Calculated properties

1. F6KMg2Na (space group P4/mmm), O(F) (2-fold site), 16.7% O: PBEsol net spin magnetic moment per cell 1 μB, highest spin moment of any atom 0.795 μB
2. (010) brookite O2Ti surface, 4.6 Å film: r2SCAN electron affinity χ 4.65 eV [measured: O2Ti (phase not stated): electron affinity 4 eV]